r2SCAN's bands fitted to HSE06's (with spin-orbit coupling) run on In7GaP8 (F-43m) finished: E_g used (HSE06+SOC) = 1.42 eV